When the gas-phase abstraction Mo(N(CH3)2)4 + H → Mo(CH3NCH2)(N(CH3)2)3 + H2 is calculated with ωB97X-D3(BJ), the Hirshfeld charge on the Mo in the first product is 0.73 e, the H-H distance (new bond in the second product) is 0.76 Å and the H-H Mayer bond order (new bond in the second product) is 1.00.
We ran ωB97X-D3(BJ) on the abstraction reaction MoO$_2$Br$_2$ + H → MoO$_2$Br + HBr in the gas phase and found that its Hirshfeld charge on the Mo in the first product is 0.83 e, its H-Br distance (new bond in the second product) is 1.42 Å and its H-Br Mayer bond order (new bond in the second product) is 0.99.